* LiZnCl₃ [#36], two-dimensional (2D) nanosheet, 1 layer: HSE06+D3(BJ) calculated VBM–CBM gap 6.31 eV
* alpha-cristobalite SiO₂ (101) surface, 12.3 Å film: v2-sregTM calculated VBM–CBM gap 5.75 eV; vs experiment: bulk SiO2 (quartz, P3121): band gap = 9.0 eV (approximate)
* Co₅Pd₂ (100) surface [#12], 8.4 Å film: HSE06 hybrid DFT calculated VBM–CBM gap 0.00 eV
* ZrTi₂Nb₆ (110) surface [#12], 8.3 Å film: r2SCAN meta-GGA calculated VBM–CBM gap 0.00 eV
* CdGaNO (100) surface [#29], 11.6 Å film: HISS calculated VBM–CBM gap 2.39 eV
* Ni7Al [I4/mmm]: r2SCAN meta-GGA calculated VBM–CBM gap 0.00 eV
* Li₃AgO₄ [#47]: HSE06 hybrid DFT calculated VBM–CBM gap 0.00 eV
* beta-Ni₂P₂O₇ (110) surface, 5.0 Å film: HSE06 hybrid DFT (remark: not the ground state) calculated VBM–CBM gap 4.17 eV
* V₉Ir (100) surface [#12], 6.0 Å film: r2SCAN meta-GGA (remark: doubtful) calculated VBM–CBM gap 0.00 eV
* VIr2Al8 [Immm], (001) surface, 5.5 Å film: DFT-LDA calculated VBM–CBM gap 0.00 eV
* ordered Ni₂Sn₀.₅Si₀.₅O₄ [#216]: r²SCAN0 calculated VBM–CBM gap 4.61 eV
* Ca2Zn3Al [P63/mmc], (10-10) surface, 9.6 Å film: r2SCAN meta-GGA calculated VBM–CBM gap 0.00 eV
* Sc₆GeTe₂S₃ [#5]: HSE06 hybrid DFT calculated VBM–CBM gap 0.00 eV
* AgBi₂O₃F (010) surface [#11], 5.3 Å film: HSEsol+SOC calculated VBM–CBM gap 2.95 eV
* TaNb₄Se₂S₂ (001) surface [#12], 20.8 Å film: rev-vdW-DF2 calculated VBM–CBM gap 0.00 eV
* Sr₂Ag₂In (010) surface [#15], 6.1 Å film: DFT (PBEsol) calculated VBM–CBM gap 0.00 eV
* Li₃AgCd₂Ge₂Se₆Te₂ [#1]: WC calculated VBM–CBM gap 0.50 eV
* In₂Te, slab model of the (100) surface, about 9 Å thick, with Tl for the outermost In: HSE06 hybrid DFT calculated VBM–CBM gap 0.00 eV
* NaRuBi₂O₆ (001) surface [#14], 8.0 Å film: HISS (remark: not the ground state) calculated VBM–CBM gap 2.52 eV
* Ag2TlAsS4 [I222]: HSE06 hybrid DFT (remark: doubtful) calculated VBM–CBM gap 2.15 eV
* Sc₂IrCuAl₄ [#6]: rMS-RPBEl calculated VBM–CBM gap 0.00 eV
* In2Al2PSb3 [Cm], (010) surface, 10.9 Å film: r2SCAN meta-GGA calculated VBM–CBM gap 1.02 eV
* FePt3 [P63/mmc], (10-10) surface, 9.5 Å film: HSE06 hybrid DFT calculated VBM–CBM gap 0.00 eV
* ordered CdS₀.₇₅Te₀.₂₅ [#8]: SCAN (remark: doubtful: the gap is so narrow that the bands may be crossed or inverted) calculated VBM–CBM gap 0.13 eV
* CdS (112̄0) surface [#160], 6.2 Å film: HSEsol calculated VBM–CBM gap 2.78 eV; vs experiment: bulk CdS (P63mc): band gap = 2.42 eV (bulk)
* RhCu₅Al₆ (010) surface [#65], 18.9 Å film: r2SCAN meta-GGA calculated VBM–CBM gap 0.00 eV
* AuCu₂Zn (110) surface [#47], 4.4 Å film: HSE06 hybrid DFT calculated VBM–CBM gap 0.00 eV
* CsZnInP₂ (010) surface [#12], 6.2 Å film: r2SCAN meta-GGA calculated VBM–CBM gap 0.15 eV
* CdAlSbS [R3m]: r2SCAN meta-GGA calculated VBM–CBM gap 0.67 eV
* ordered Mg₀.₅Cd₀.₅Zn₂P₂ [#12]: HSE06 hybrid DFT calculated VBM–CBM gap 0.60 eV
* Hf₄Zr₂VSb₂ [#38]: OFR2 calculated VBM–CBM gap 0.00 eV
* LiCaAs (100) surface [#129], 10.5 Å film: HSE06 hybrid DFT calculated VBM–CBM gap 1.36 eV